- missing oxygen atom near the interface of o-HfO₂(100) on a-Al₂O₃, distance into orthorhombic HfO₂ from interface 2: 4.6 Å, site with 3 Hf bonds: r²SCAN (remark: one site in one model; a metastable level in HSE06; the same calculation in HSE06 missed its lab check) thermodynamic transition level (0/-1) with respect to the valence band maximum of orthorhombic HfO₂ 4.59 eV, thermodynamic transition level (-1/-2) with respect to the valence band maximum of orthorhombic HfO₂ 4.36 eV
- (V_O + H) near the interface of amorphous SiO₂ with overlying orthorhombic HfO₂(100), 0.7 Å deep in the o-phase HfO₂, relative to interface 1: HISS (remark: one site in one model; the passivant doesn't stay bonded at the defect; the defect moves or rebonds away from this site; its depth differs with its charge; the same calculation in HSE06 missed its lab check) thermodynamic transition level (+3/+1) with respect to the valence band maximum of orthorhombic HfO₂ 4.39 eV